At the LAK on r2SCAN geometries level, an O atom (bonded to 1 In, 1 Ga and 2 Zn; 3.16 Å from the defect) at an O vacancy (charge 0; the missing O was bonded to 2 In, 1 Ga and 1 Zn; nearest metals Ga at 1.5 Å, Zn at 1.8 Å, In at 2.0 Å, In at 2.5 Å and Zn at 3.3 Å) in a-InGaZnO$_4$ (cooling rate 3 K/ps) (remark: such values missed their lab check; a learned potential made the glass) shows a C_Q(¹⁷O) of 2.66 MHz.